First-principles data

Formula  Space group  Case  Theory  Result
ScNiZn4  P-6m2, #187  lattice parameters set to YNiZn4 values  DFT (r2SCAN)  mean nearest-neighbour (NN) spacing 2.598 Å; average Sc-site bond length (18 nearest neighbors) 3.186 Å
NbOsAs  F-43m, #216  -  hybrid DFT (HSE06)  CBM effective mass 0.29 m₀